Computed values

gas-phase fragmentation of precursor ion AlCl(NH3)⁺ to product ion AlCl⁺ and neutral NH3 by ωB97M-V//ωB97X-D3(BJ) (remark: not checked against measurements) => dissociation energy (T = 0 K) 2.37 eV
gas-phase dissociative ionization e⁻ + Hf(NMe2)2(OMe) → Hf(NMe2)2 + OCH3⁺ (rearranged) + 2 e⁻ by B2GP-PLYP-D3(BJ)//ωB97X-D3(BJ) (remark: not checked against measurements) => 0 K thermochemical threshold energy 12.17 eV
CdTe (F-43m), Shockley partial of 90° character, Burgers vector 1/6⟨112⟩, line along ⟨110⟩, glide plane (111), core structure: glide set, unreconstructed, dipole array with cores 22 Å apart by r²SCAN (remark: not checked against measurements) => lowest Voronoi volume change per atom with respect to the bulk, Cd core -4.7 %, max. ΔV/V_bulk of the atomic Voronoi cells at the Cd core 14.3 %
free pair of neutral selenium and lead atoms, lowest of the calculated electronic states by scalar-relativistic r2SCAN => ε_HOMO(R = 1.4 Å) -4.41 eV, ε_HOMO(R = 1.5 Å) -4.71 eV, ε_HOMO(R = 1.6 Å) -5.01 eV, ε_HOMO(R = 1.8 Å) -5.58 eV, ε_HOMO(R = 2 Å) -6.03 eV, ε_HOMO(R = 2.2 Å) -6.30 eV
amorphous In-Ga-Zn oxide (In:Ga:Zn = 2:2:1), O atom (bonded to 2 Ga and 1 Zn; 3.12 Å from the defect) at interstitial H (charge +1; as a hydroxyl; nearest metals Ga at 2.3 Å, Ga at 2.5 Å, Ga at 2.6 Å, In at 2.7 Å and In at 3.5 Å) by r²SCAN (remark: not checked against measurements; a learned potential made the glass; includes a lasting rearrangement of the glass; without the cell's charged background, about 0.2 eV higher per unit of positive charge; with the core hole its sign may differ) => initial-state O 1s core-level shift (CLS) from the mean O binding energy in the defect-free film -0.61 eV, O 1s binding energy shift in the initial-state approximation, relative to the same atom without the defect -0.17 eV
Cu(111) + 13.7 O/nm² (adsorbed on the bare surface), reaction O(g) → O(surface), simulation cell with a 0.66 nm² cross-section parallel to the surface by RPBE//r2SCAN+rVV10 (remark: r2SCAN+rVV10 missed its lab check; a rebuilt layer, which a real surface needn't reach) => ΔE_r averaged over coverage from 0 to this value -3.88 eV
interstitial H in amorphous In-Ga-Zn-O with an In:Ga:Zn atomic ratio of 5:1:6 by DD-PBE0 (remark: a learned potential made the glass; not checked against measurements) => site-to-site spread (SD) of the lowest single-hop O–O proton transfer barrier, q = +1 0.27 eV
Mo (Im-3m), exchange of a solute Zr atom with a neighboring Mo vacancy, hop length 2.73 Å, hop vector (0.5, 0.5, 0.5) in units of the lattice vectors a, b, c by PBEsol (remark: not checked against measurements) => energy barrier E_b 0.79 eV
adsorbed NO on hydroxylated alpha-Al2O3(0001), 15.3 bridging OH/nm², molecularly adsorbed at 0.73 per nm² by RPBE-D3//r2SCAN+rVV10 (remark: not checked against measurements) => adsorbate binding energy E_b (more negative = stronger binding) -0.27 eV
gaseous SeHI, name: hydridoiodoselenium by r2SCAN-D4//ωB97X-D3(BJ) (remark: not checked against measurements; probably a little low, as the bonds to iodine come out too short) => electron affinity at the fixed neutral geometry 0.94 eV, vertical detachment energy (VDE) of the anion 2.79 eV
rutile-phase TiO2 containing 1 Zn in place of Ti and 1 vacant O site per 8 formula units, lowest-energy config. found, stress = 0, SG Cm, ideal rutile axes, a ≤ b by r2SCAN+rVV10 (remark: not checked against measurements) => a 4.605 Å, cell length b 4.605 Å, length of lattice vector c 2.977 Å, volume per formula unit 31.55 Å3, max(abs(α − 90°), abs(β − 90°), abs(γ − 90°)) 1.7 °
SiOCH model surface of methylated a-SiO2 (2.8 Si-CH3/nm², 1.4 OH/nm²), reaction O-H* + Si(OH)(OtBu)3 → O-Si(OH)(OtBu)2* + tBuOH (Si(OH)(OtBu)3 = tris(tert-butoxy)(hydroxy)silane), 1.45 nm² supercell, gas pressure 10 Pa by transition-state theory on ωB97M-V//r2SCAN+rVV10 (remark: r2SCAN+rVV10 missed its lab check on sticking probabilities; one patch of a glass that a learned potential made; the slab may have a lower form) => E_a(from adsorbed state, 250 °C) in the Arrhenius rate law 1.15 eV, log10 k_fwd (k_fwd in s⁻¹, adsorbed reactant) at 250 °C 0.7, lg(k_rev/s⁻¹), T = 250 °C 0.2, base-10 logarithm of the reactive sticking coefficient, 250 °C -9.2
HfO2 in the tetragonal P42/nmc structure with Y replacing 6.25% of the cations, charge-balanced by vacancies on 1.56% of the O sites, +2% biaxial strain relative to the polar phase's (111) plane, lowest-energy orientation for this phase, one Hf30Y2O63 SQS cell by LDA (remark: the same calculation in r2SCAN+rVV10 missed its lab check; the tetragonal cell is distorted, and is tetragonal only on average) => mean static dielectric constant at fixed strain 26.4, strain-clamped static relative permittivity normal to the film, c axis at about 55° to the normal 23.3, minimum principal value of the static relative permittivity tensor at fixed strain 20.0, intermediate principal static dielectric constant at constant strain 27.0, greatest principal value of the static relative permittivity tensor at zero strain change 32.3
amorphous InGaZnO4 (cooled at 270 K/ps), O atom (bonded to 1 In, 2 Ga and 1 Zn at 1.89 to 2.27 Å), defect-free, quenched sample 6 by HSE06 on r2SCAN geometries (remark: such values missed their lab check; a learned potential made the glass) => NQCC C_Q for ¹⁷O 1.92 MHz
In-Ga-Zn oxide (amorphous, 3:1:2 metal atomic ratio), O atom (bonded to 2 In and 2 Zn; 3.66 Å from the defect) at an O vacancy (charge +2; the missing O was bonded to 1 In, 2 Ga and 1 Zn; nearest metals Zn at 2.0 Å, In at 2.1 Å, Ga at 2.2 Å, Ga at 2.3 Å and In at 3.7 Å) by r²SCAN (remark: not checked against measurements; a learned potential made the glass; includes a lasting rearrangement of the glass; without the cell's charged background, about 0.2 eV higher per unit of positive charge; with the core hole its sign may differ) => initial-state O 1s core-level shift (CLS) from the mean O binding energy in the defect-free film -0.02 eV, O 1s binding energy shift in the initial-state approximation, relative to the same atom without the defect -0.15 eV
a 2-atom Cu cluster on bare β-Si3N4(0001), lowest flat-lying form by r2SCAN+rVV10 (remark: the surface is metastable, as it has a lower form) => closest Cu···Cu contact within the cluster 2.59 Å, shortest distance to a surface N atom 1.92 Å, overall charge state of the cluster from Bader charge analysis 0.58 e, Hirshfeld-partitioned net spin moment on the supported cluster 0.0 μB, adhesion energy relative to the free cluster frozen in its supported geometry (positive = bound) 5.62 eV